Calculated properties

ordered Ga0.5In0.5Sb [F-43m] by PBE+D3 → E_f -0.1 eV/atom
ordered YRe2Si0.5Ge0.5C [Amm2], -3.6% biaxial strain parallel to (001) by MACE-MPA-0 (machine-learned potential) → volume per atom 15 A^3/atom